Simulation summary

[DFT (r2SCAN)] vanadium nickel germanide (VNi6Ge) (P4/mmm): cohesive energy = 4.77 eV/atom, states at Fermi level = 0.588 per eV per atom